Calculated properties

According to r2SCAN meta-GGA, Hf2NiCu3Al2 (P3m1) has a 11 component of the elastic stiffness tensor in Voigt notation of 271 GPa, a 12 component of the elastic stiffness tensor in Voigt notation of 99.1 GPa, a 13 component of the elastic stiffness tensor in Voigt notation of 87.4 GPa, a 33 component of the elastic stiffness tensor in Voigt notation of 275 GPa, a 44 component of the elastic stiffness tensor in Voigt notation of 79.8 GPa and a 14 component of the elastic stiffness tensor in Voigt notation of 11.2 GPa.
According to r2SCAN meta-GGA, Cr3Rh5 (Cmmm) has a 44 component of the elastic stiffness tensor in Voigt notation of 167 GPa, a 55 component of the elastic stiffness tensor in Voigt notation of 165 GPa and a 66 component of the elastic stiffness tensor in Voigt notation of 170 GPa.
At the r2SCAN meta-GGA level, Ag$_{5}$Sr$_{2}$Zn$_{4}$ (Fmmm) shows a 11 component of the elastic stiffness tensor in Voigt notation of 91.3 GPa, a 12 component of the elastic stiffness tensor in Voigt notation of 42.4 GPa, a 13 component of the elastic stiffness tensor in Voigt notation of 60.7 GPa, a 22 component of the elastic stiffness tensor in Voigt notation of 69.6 GPa, a 23 component of the elastic stiffness tensor in Voigt notation of 48.9 GPa and a 33 component of the elastic stiffness tensor in Voigt notation of 96.1 GPa.
According to r2SCAN meta-GGA, AlGe$_{3}$Sr$_{2}$ (Pnma) has a 11 component of the elastic stiffness tensor in Voigt notation of 82.0 GPa, a 12 component of the elastic stiffness tensor in Voigt notation of 37.4 GPa, a 13 component of the elastic stiffness tensor in Voigt notation of 26.0 GPa, a 22 component of the elastic stiffness tensor in Voigt notation of 75.3 GPa, a 23 component of the elastic stiffness tensor in Voigt notation of 25.7 GPa and a 33 component of the elastic stiffness tensor in Voigt notation of 102 GPa.
According to r2SCAN meta-GGA, Mg2GaVN4 (Pmn21) has a 11 component of the elastic stiffness tensor in Voigt notation of 279 GPa, a 12 component of the elastic stiffness tensor in Voigt notation of 109 GPa, a 13 component of the elastic stiffness tensor in Voigt notation of 101 GPa, a 22 component of the elastic stiffness tensor in Voigt notation of 263 GPa, a 23 component of the elastic stiffness tensor in Voigt notation of 110 GPa and a 33 component of the elastic stiffness tensor in Voigt notation of 226 GPa.
At the r2SCAN+rVV10 level, NiTe$_{6}$V$_{2}$ (C2/m) shows a 11 component of the elastic stiffness tensor in Voigt notation of 40.6 GPa, a 12 component of the elastic stiffness tensor in Voigt notation of 16.5 GPa, a 13 component of the elastic stiffness tensor in Voigt notation of 22.0 GPa, a 22 component of the elastic stiffness tensor in Voigt notation of 89.1 GPa, a 23 component of the elastic stiffness tensor in Voigt notation of 25.3 GPa and a 33 component of the elastic stiffness tensor in Voigt notation of 84.5 GPa.
At the r2SCAN+U level, CoO$_{4}$V (Cmcm) shows a 11 component of the elastic stiffness tensor in Voigt notation of 287 GPa, a 12 component of the elastic stiffness tensor in Voigt notation of 101 GPa, a 13 component of the elastic stiffness tensor in Voigt notation of 72.9 GPa, a 22 component of the elastic stiffness tensor in Voigt notation of 179 GPa, a 23 component of the elastic stiffness tensor in Voigt notation of 55.7 GPa and a 33 component of the elastic stiffness tensor in Voigt notation of 208 GPa.
According to r2SCAN+rVV10, La3ScSb2 (Immm) has a 11 component of the elastic stiffness tensor in Voigt notation of 69.5 GPa, a 12 component of the elastic stiffness tensor in Voigt notation of 42.6 GPa, a 13 component of the elastic stiffness tensor in Voigt notation of 30.8 GPa, a 22 component of the elastic stiffness tensor in Voigt notation of 94.5 GPa, a 23 component of the elastic stiffness tensor in Voigt notation of 52.3 GPa and a 33 component of the elastic stiffness tensor in Voigt notation of 97.2 GPa.